Computed values

Al substituting for Co at the coincidence interface of Si-terminated CoSi2(111) with Ta-terminated WC-type TaN(0001), substituting for Co 1.1 Å from the interface plane, one solute atom per 0.86 nm², matched at 7:12 surface cells, rotated by 10.9°, TaN strained by -2.2% and -2.2% / r²SCAN (remark: not checked against measurements; an idealized interface, with no sites tried inside the TaN) / segregation energy from a substitutional site in bulk CoSi2 (negative if bound): -0.49 eV